Relaxed structures from a DFT study of P on N's site next to interstitial Be in GaN (P63mc)

They can include metastable forms, forms that only their symmetry keeps from distorting, and reference structures, such as a clean host or a free molecule. Many lattices were held, and may come from another functional. Learned potentials proposed many of the starting structures, and made any amorphous part.

A supercell with the defect (1 Be, 78 Ga, 77 N and 1 P atoms, charge +1, net moment 1 μB), relaxed in HSE06:
157
Lattice="11.1438 -2.7574 5.1846 -1.592 -8.2721 10.3692 6.3679 -5.5148 -10.3692" pbc="T T T"
N 7.931 -6.42 -8.448
Ga 6.368 -7.356 -7.783
N 9.515 -7.3 -5.948
N 12.805 -7.315 -5.906
N 6.364 -7.358 -5.823
N 4.783 -4.592 -5.815
Ga 11.156 -6.493 -5.28
Ga 6.368 -9.202 -5.198
Ga 4.784 -6.433 -5.178
Ga 7.955 -6.429 -5.208
Be 11.299 -8.185 -3.595
P 9.517 -9.219 -3.266
N 6.294 -9.202 -3.234
N 15.918 -9.175 -3.228
N 12.715 -9.094 -3.195
N 11.219 -6.507 -3.192
N 4.774 -6.433 -3.228
N 7.917 -6.367 -3.241
N 3.192 -3.673 -3.196
N 6.352 -3.654 -3.233
Ga 4.712 -10.117 -2.593
Ga 14.354 -10.094 -2.584
Ga 6.357 -7.361 -2.592
Ga 15.972 -7.342 -2.583
Ga 4.782 -4.598 -2.584
Ga 7.935 -4.544 -2.594
Ga 7.707 -10.254 -2.463
Ga 11.315 -10.309 -2.435
Ga 12.94 -7.239 -2.419
Ga 9.465 -7.116 -2.436
N 6.365 -12.871 -0.646
N 4.768 -10.108 -0.637
N 7.914 -10.14 -0.556
N 14.328 -10.102 -0.636
N 3.186 -7.355 -0.645
N 6.378 -7.36 -0.64
N 4.781 -4.598 -0.638
N 7.963 -4.594 -0.644
N 11.151 -4.606 -0.637
N 3.177 -1.832 -0.638
N 11.177 -10.136 -0.544
N 9.546 -7.318 -0.545
N 12.767 -7.337 -0.544
Ga 7.953 -11.984 0.04
Ga 11.149 -11.99 0.049
Ga 14.327 -11.951 -0.004
Ga 4.784 -11.945 0
Ga 3.186 -9.183 0.006
Ga 6.339 -9.184 0.042
Ga 9.537 -9.203 0.002
Ga 4.775 -6.444 -0.021
Ga 3.18 -3.678 -0.022
Ga 6.374 -3.666 -0.024
Ga 9.554 -3.68 0
Ga 1.57 -0.919 -0.019
Ga 12.762 -9.193 0.06
Ga 7.927 -6.412 0.05
Ga 11.155 -6.416 0.059
Ga 14.373 -6.409 0.059
N 9.561 -14.7 1.918
N 14.297 -11.941 1.945
N 1.589 -6.453 1.93
N 4.782 -6.458 1.919
N 3.177 -3.68 1.93
N 6.383 -3.669 1.919
N 7.966 -11.966 1.979
N 11.137 -11.962 1.983
N 4.798 -11.934 1.954
N 3.201 -9.174 1.958
N 6.368 -9.189 1.981
N 9.547 -9.197 1.954
N 12.736 -9.189 1.988
N 7.948 -6.427 1.984
N 11.14 -6.442 1.988
N 9.548 -3.682 1.952
Ga 1.559 -4.611 2.521
Ga 4.797 -4.617 2.493
Ga 3.169 -1.811 2.493
Ga 6.388 -1.826 2.526
Ga 6.37 -12.869 2.598
Ga 9.552 -12.882 2.608
Ga 12.731 -12.872 2.599
Ga 4.78 -10.103 2.606
Ga 7.961 -10.12 2.597
Ga 11.137 -10.115 2.599
Ga 14.328 -10.113 2.597
Ga 6.362 -7.355 2.609
Ga 9.54 -7.362 2.599
Ga 12.737 -7.352 2.612
Ga 3.188 -7.338 2.588
Ga 7.957 -4.587 2.598
Ga 11.128 -4.604 2.599
N 4.806 -4.654 4.421
N 14.344 -15.622 4.543
N 6.363 -12.861 4.548
N 7.967 -10.128 4.55
N 11.136 -10.12 4.548
N 9.537 -7.356 4.549
N 3.179 -7.344 4.547
N 1.552 -4.615 4.456
N 11.125 -4.595 4.542
N 9.558 -12.897 4.565
N 12.747 -12.857 4.551
N 1.6 -10.107 4.554
N 4.773 -10.104 4.554
N 6.372 -7.365 4.555
N 12.728 -7.356 4.555
N 7.944 -4.581 4.559
Ga 3.201 -3.669 4.86
Ga 6.328 -3.641 5.086
Ga 12.766 -14.691 5.166
Ga 7.967 -11.966 5.18
Ga 11.146 -11.958 5.183
Ga 4.782 -11.939 5.187
Ga 3.188 -9.177 5.189
Ga 6.378 -9.204 5.18
Ga 9.55 -9.195 5.183
Ga 12.732 -9.203 5.168
Ga 1.584 -6.423 5.17
Ga 4.781 -6.441 5.165
Ga 7.951 -6.427 5.181
Ga 11.127 -6.433 5.169
Ga 9.544 -3.667 5.184
N 12.809 -14.664 7.135
N 7.983 -11.982 7.138
N 11.156 -11.957 7.14
N 3.178 -9.183 7.14
N 6.391 -9.229 7.132
N 9.553 -9.19 7.136
N 1.545 -6.488 7.133
N 4.819 -6.509 7.131
N 7.949 -6.41 7.14
N 11.121 -6.425 7.114
Ga 9.584 -12.862 7.784
Ga 12.77 -12.828 7.786
Ga 1.59 -10.104 7.784
Ga 4.771 -10.096 7.768
Ga 7.982 -10.134 7.771
Ga 11.145 -10.109 7.773
Ga -0.038 -7.401 7.771
Ga 3.171 -7.352 7.777
Ga 6.404 -7.411 7.774
Ga 9.547 -7.349 7.771
N 4.782 -10.102 9.716
N 7.969 -10.123 9.72
N 11.142 -10.116 9.725
N 6.371 -7.357 9.724
N 9.544 -7.355 9.723
N 3.185 -7.342 9.728
Ga 3.187 -9.187 10.342
Ga 11.148 -11.947 10.371
Ga 6.385 -9.196 10.351
Ga 9.552 -9.193 10.362
N 11.128 -11.98 12.32
N 6.388 -9.181 12.294
N 9.541 -9.197 12.318
Ga 7.955 -10.116 12.956
